| Formula | Symmetry | Method | Bulk modulus [GPa] |
|---|---|---|---|
| Sc2PbHfO6 | R3 | SevenNet-0 (machine-learned potential) | 137 |
| WNi3 | P63/mmc | GGA-PBEsol | 268 |
| AgPtSb | F-43m | LDA | 132 |
| B5As2Sb3 | Imm2 | GGA-PBEsol | 116 |